Calculated properties

Q: What does DFT-r2SCAN give for Ba4AsTe2I (space group I4/mmm)?
A: The CBM effective mass is 0.37 m0.

Task: estimate the PET-OMAD-S (machine-learned potential) result for W5MoAl2 (space group No. 115).
Answer: lowest zone-centre optic mode frequency (negative when imaginary) 116.4 1/cm

Task: estimate the DFT-PBEsol result for SrMgCuSi2 (space group I-4m2) (on the lattice of SrMgAuSi2).
Answer: ρ(300 K) 13.8 micro-ohm cm

Q: What does DFT-r2SCAN give for Cd4SSe3 (space group No. 31) (under 1.5 GPa) (remark: without LO-TO splitting)?
A: The highest Γ-point phonon frequency is 277 1/cm.

Task: estimate the EV93 result for AlGaTa2O8 (space group No. 8).
Answer: mean high-frequency relative permittivity 3.896 and orientationally averaged refractive index in the long-wavelength limit 1.974

Q: What does r2SCAN+rVV10 give for Ni5SbTe2 (space group I4/mmm)?
A: The V/N is 16.9 Å³/atom.

Q: What does DFT-PBEsol give for SiGe (space group No. 58)?
A: The VRH shear modulus G is 56.30 GPa, the polycrystalline Young's modulus (Hill) is 137.3 GPa, the VRH Poisson's ratio is 0.219, the empirically predicted hardness HV is 8.501 GPa and the longitudinal wave velocity of the polycrystalline aggregate is 6.304 km s⁻¹.

Task: estimate the DFT-HSE06 result for α-AgGaO2 (space group No. 166) (+1% axial strain in the [11-20] direction).
Answer: calculated E_gap 2.00 eV
As measured, unstrained AgGaO2 (α, delafossite, R-3m) has a band gap of 2.38 eV.

Q: What does PET-MAD-S 1.6 (machine-learned potential) give for ZnAt2 (space group No. 122)?
A: The elastic stiffness constant C44 is 10.87 GPa, the VRH Poisson's ratio is 0.275, the longitudinal wave velocity of the polycrystalline aggregate is 1.789 km s⁻¹, the shear sound speed (polycrystalline) is 0.996 km s⁻¹ and the elastic Debye temperature θD is 96.88 K.

Q: What does sX-LDA give for Zn3SeTe2 (space group No. 156)?
A: The calculated direct band gap is 1.390 eV.

Task: estimate the DFT-PBEsol result for Ta2Si3Ge5 (space group No. 160).
Answer: V/N 22.2 Å³/atom

Q: What does DFT-r2SCAN give for KAg2PSe4 (space group No. 121)?
A: The E_form is -0.48 eV per atom.

Q: What does GW (G₀W₀@HSE06) give for ScWN3 (space group No. 40) (at the lattice parameters of YWN3)?
A: The calculated E_gap is 2.22 eV.

Task: estimate the sX-LDA result for LiGaSi2O6 (space group No. 21).
Answer: calculated direct band gap 6.307 eV

Task: estimate the mBJ result for Sc2InAlN4 (space group No. 99).
Answer: CBM effective mass 0.41 m0

Task: estimate the AM05 result for Cr3Cu2 (space group No. 139) (under 4 GPa) (remark: doubtful).
Answer: density of electronic states g(E) within roughly 0.2 eV on either side of the Fermi level 0.747 states/eV per atom, near-EF spin polarization 41.65 % and max. atomic spin moment ms 2.282 Bohr magnetons

Q: What does DFT-r2SCAN give for Ge4O2SBr2 (space group C2/m) (remark: without LO-TO splitting)?
A: The highest Γ-point phonon frequency is 554 1/cm.

Task: estimate the DFT-PBEsol result for NbVF6 (space group No. 139).
Answer: cell parameter a 5.642 angstrom, c lattice constant 7.916 angstrom, mass density 3.398 g/cm3 and mean nearest-neighbour (NN) spacing 1.980 angstrom

Task: estimate the LDA (VWN) result for W3Mo5 (space group No. 229) (at the lattice parameters of Nb3Mo5).
Answer: calculated E_gap 0.00 eV

Task: estimate the DFT (LDA) result for MoNiGe (space group No. 74) (remark: doubtful: it includes the strain energy of another functional's geometry).
Answer: E_form -0.16 eV per atom

Task: estimate the DFT-PBEsol result for Ga5PAsSb3 (space group R3m) (remark: without LO-TO splitting).
Answer: highest Γ-point phonon frequency 342 1/cm

Q: What does PET-OMat-S (machine-learned potential) give for Al5P2As2Bi (space group No. 160)?
A: The V/N is 24.0 Å³/atom.

Q: What does r2SCAN+rVV10 give for Zn7S2Te5 (space group No. 160)?
A: The V/N is 25.5 Å³/atom.

Q: What does DFT-r2SCAN give for Y2CuPd (space group No. 225)?
A: The mass density is 6.830 g/cm3, the mean nearest-neighbour (NN) spacing is 3.017 angstrom, the cell parameter a is 6.967 angstrom and the average nearest-neighbor distance at the 8-coordinate Cu site is 3.017 angstrom.